Ga2B4As3Bi3 [P3m1, No. 156] by ωB97X -> calculated smallest direct gap 4.548 eV
K2ScSbTe3S [Pm, No. 6], +2.4% uniaxial deformation along [001] by hybrid DFT (HSE06) -> calculated smallest direct gap 1.983 eV
Rb2PdHg2Cl8 [C2/m, No. 12], [010]–[001] shear strain: +0.75% by HSE12 -> calculated smallest direct gap 3.920 eV
InAl3P4 [P3m1], +4.5% shear strain between [0001] and [1-100] by HISS -> calculated smallest direct gap 2.841 eV
Ba3As2 [P-3m1, No. 164] by hybrid DFT (HSE06) -> calculated smallest direct gap 1.100 eV
Y6WO12 [R-3, No. 148], ε_biax = -1.5% in the (11-20) plane by DFT (PBEsol) -> calculated smallest direct gap 3.098 eV
Mg3ZnSe4 [Amm2], +2% biaxial strain in the (010) plane by DD-r²SCANH -> calculated smallest direct gap 3.802 eV
In6GaAs3Sb4 [Cm, No. 8], pressurized to 4 GPa by HSE03 -> calculated smallest direct gap 0.314 eV